Simulation summary

When CaCu₄MgO₈ (space group I-4, no. 82) is calculated with r²SCAN, the magnetization M is 0.00 Bohr magnetons per atom. We ran r2SCAN+rVV10 on Eu₂O₂Br (space group C2/m, no. 12) (remark: the magnetic order is undecided) and found that its magnetization M is 2.60 Bohr magnetons per atom. When Na₄LiAu₃O₄ (space group Pmn2₁, no. 31) is calculated with DD-r2SCANH with spin-orbit coupling, the excess of the smallest direct bandgap over the fundamental bandgap at the DD-r2SCANH level is 0.43 eV. We ran r²SCAN on Mn₄PtAu (space group P4/mmm, no. 123) and found that its formation enthalpy is -0.44 eV/atom. We ran GGA-PBE on NaMgMn₂Te₄ (space group I-4, no. 82) and found that its formation enthalpy is -0.38 eV/atom. When Ru₃ZnP₂ (space group P-4m2, no. 115) is calculated with r²SCAN, the density is 8.41 g cm⁻³, the atomization energy per atom is 4.87 eV/atom and the total density of states (TDOS) at E_F is 0.50 per eV per atom. When RbAlH₂ (space group Pnma, no. 62) is calculated with r²SCAN, the formation enthalpy is -0.25 eV/atom. We ran r2SCANh on sulvanite Cu3NbS4 (space group P-43m) and found that its calculated E_g is 2.50 eV. We ran r²SCAN on Ba₂IBrF₂ (space group P4mm, no. 99) and found that its magnetization M is 0.00 Bohr magnetons per atom. We ran GGA-PBE on RbI (space group I4/mmm, no. 139) and found that its density is 2.17 g cm⁻³, its energy relative to the most stable decomposition products is 50 meV/atom and its atomization energy per atom is 2.51 eV/atom. When RbI (NaCl structure, Fm-3m) is measured, the cohesive energy is 2.71 eV per atom. When RbI (NaCl type, Fm-3m) is measured, the density is 3.55 g/cm³. When BaFeS2 (space group C2/c) is calculated with r2SCAN+rVV10, the density is 4.41 g cm⁻³ and the atomization energy per atom is 4.84 eV/atom. When Gd₃Co₁₁B₄ (space group P6/mmm, no. 191) is calculated with r²SCAN, the formation enthalpy is -0.26 eV/atom. When LiHCl₂ (space group P6₃/mmc, no. 194) is calculated with rev-vdW-DF2, the magnetization M is 0.00 Bohr magnetons per atom. We ran LDA against the same structure on GdO(OH) (space group Pmn2₁, no. 31) (compare: structure) and found that its total energy in the local density approximation minus that of the lower structure in the attempt's report is 32 meV/atom. When PaUTi (space group P-6m2, no. 187) is calculated with r²SCAN (remark: the magnetic order is undecided), the maximum atomic magnetic moment μ_max is 0.58 μB, the volume magnetization μ_0M is 0.09 T, the abs((N_↑ − N_↓)/(N_↑ + N_↓)) at E_F is 8 % and the lowest energy among non-FM spin configurations, referenced to FM is 3 meV per magnetic atom. When ThIn (space group P4/mmm, no. 123) is calculated with r²SCAN, the formation enthalpy is -0.34 eV/atom. When HgCdO2 (space group C2/m) is calculated with r²SCAN, the density is 8.89 g cm⁻³, the energy relative to the most stable decomposition products is -23 meV/atom and the atomization energy per atom is 2.66 eV/atom. When CsZnFeTe₃ (space group Ama2, no. 40) is calculated with r2SCAN+rVV10, the formation enthalpy is -0.58 eV/atom. We ran r2SCAN+rVV10 on NaNi₂GeO₆ (space group C2/m, no. 12) and found that its formation enthalpy is -1.45 eV/atom. We ran HSE06 on Cs2AgAuC4 (space group I4/mmm) and found that its atomic volume is 30.8 A^3/atom. We ran PBE0 on Ba₃SrF₈ (space group I4/mmm, no. 139) and found that its calculated E_g is 9.42 eV. When K₂SrCdBi₂ (space group Pmc2₁, no. 26) is calculated with r2SCAN+rVV10, the magnetization M is 0.00 Bohr magnetons per atom. When Sr₃Zn₂As₄ (space group C2/m, no. 12) is calculated with r2SCAN+rVV10, the atomic volume is 24.6 A^3/atom. When Na₂CaSbH (space group P4/mmm, no. 123) is calculated with r²SCAN, the r2SCAN high-frequency relative permittivity is 7.04.